Computed values

Crystal, Space group, Method, Result
Ti4Cu2O, Fd-3m, r²SCAN, "ħω_p (intraband, unscreened) 1.87 eV; lowest plasmon energy 15.50 eV; percentage of solar radiation absorbed by an opaque slab 45 %; visible transmittance T_vis at a film thickness of 10 nm 22 %; average interband ε₂ between 800 and 2500 nm 34"
FeNiAu, Imm2, r²SCAN, "ħω_p (intraband, unscreened) 6.35 eV; minimum Drude plasma frequency over polarization directions 6.09 eV; quasi-static Q_LSPR (−ε1/ε2) at 633 nm 0.38; percentage of solar radiation absorbed by an opaque slab 34 %; visible transmittance T_vis at a film thickness of 10 nm 20 %; width of the hyperbolic region 0.00 eV"
Sc2Pd2Ge, C2/c, r²SCAN, "ħω_p (intraband, unscreened) 2.32 eV; minimum Drude plasma frequency over polarization directions 2.02 eV; lowest plasmon energy 13.76 eV; quasi-static Q_LSPR (−ε1/ε2) at 633 nm 0.15; percentage of solar radiation absorbed by an opaque slab 45 %; visible transmittance T_vis at a film thickness of 10 nm 30 %"
Pd3Au2Zn, Cmmm, r²SCAN, "ħω_p (intraband, unscreened) 5.79 eV; minimum Drude plasma frequency over polarization directions 5.65 eV; quasi-static Q_LSPR (−ε1/ε2) at 633 nm 0.46; percentage of solar radiation absorbed by an opaque slab 36 %; visible transmittance T_vis at a film thickness of 10 nm 27 %; width of the hyperbolic region 0.00 eV"
Ba3CaY3Te8, R-3m, r2SCAN+rVV10, "ħω_p (intraband, unscreened) 2.13 eV; minimum Drude plasma frequency over polarization directions 2.07 eV; lowest plasmon energy 0.82 eV; width of the transparency window above the plasmon 0.14 eV; percentage of solar radiation absorbed by an opaque slab 77 %; visible transmittance T_vis at a film thickness of 10 nm 82 %"
La3RuN, Pnma, r²SCAN, "ħω_p (intraband, unscreened) 2.37 eV; minimum Drude plasma frequency over polarization directions 1.88 eV; lowest plasmon energy 11.17 eV; percentage of solar radiation absorbed by an opaque slab 49 %; visible transmittance T_vis at a film thickness of 10 nm 27 %; width of the hyperbolic region 0.00 eV"
ScNiRhGa, F-43m, r²SCAN, "ħω_p (intraband, unscreened) 4.93 eV; lowest plasmon energy 14.60 eV; quasi-static Q_LSPR (−ε1/ε2) at 633 nm 0.00; percentage of solar radiation absorbed by an opaque slab 46 %; visible transmittance T_vis at a film thickness of 10 nm 34 %; average interband ε₂ between 800 and 2500 nm 22"
Pd3Pt2Au, P4/mmm, r²SCAN, "ħω_p (intraband, unscreened) 6.00 eV; minimum Drude plasma frequency over polarization directions 5.39 eV; quasi-static Q_LSPR (−ε1/ε2) at 633 nm 0.91; percentage of solar radiation absorbed by an opaque slab 24 %; visible transmittance T_vis at a film thickness of 10 nm 22 %; width of the hyperbolic region 0.00 eV"